Simulation summary

MoTe2, sheet by MS2 => electron affinity 3.78 eV
LT-PtTiGe, +0.5% biaxial strain in the (111) plane by HSE06 hybrid DFT => calculated band gap 1.59 eV
β-GaLiO₂ by PBE0@PBE => calculated smallest direct gap 5.582 eV; vs lab value: band gap = 5.6 eV (orthorhombic)
TaPBr [No. 164] by GGA-PBE (remark: doubtful: it includes the strain energy of another functional's geometry) => formation energy -0.46 eV per atom
In₂Te₅ [No. 87] by GGA-PBE (remark: without LO-TO splitting) => highest zone-center phonon 180 cm⁻¹
ZnCdS₂ [No. 160], on the lattice of CdZnSe2 by GGA-PBEsol => mean distance to the nearest neighbour 2.475 Å, mean distance from the S site to its 4 nearest neighbours 2.537 Å
GaAs, -2% biaxial strain in the (001) plane by r2SCAN meta-GGA => energy relative to the unstrained cell 7.305 meV/atom, mean in-plane stress, positive in tension -2.665 GPa
ScYP₂ [No. 123] by PW91 => formation energy -1.59 eV per atom
Al₃In₃N₅P [No. 156] by PET-MAD-S 1.6 (machine-learned potential) (remark: without LO-TO splitting) => highest zone-center phonon 792 cm⁻¹
GaTlTeSe [No. 38] by r2SCAN meta-GGA (remark: doubtful: it includes the strain energy of another functional's geometry) => energy relative to the Ima2 order -2.181 meV/atom
Ba3Fe2Ge4O14 [C2] by r2SCAN meta-GGA => largest spin moment on one atom 4.080 μB
Si₅Ge₃ [No. 215] by DFT-LDA => lowest optical phonon at the zone centre (negative if imaginary) 99.34 cm⁻¹